At the HSE06 on r2SCAN geometries level, a Zn atom (bonded to 5 O; 2.40 Å from the defect) at interstitial H (charge -1; as a hydroxyl; nearest metals Zn at 2.4 Å, Zn at 2.5 Å, Ga at 2.5 Å, Ga at 2.5 Å and In at 2.8 Å) in amorphous form of InGaZnO₄ (remark: such values missed their lab check; a learned potential made the glass; metals trap two of the electrons, and in HSE06 such forms are almost never as stable as charge +1) shows a C_Q (e²qQ/h) of ⁶⁷Zn of 15.6 MHz.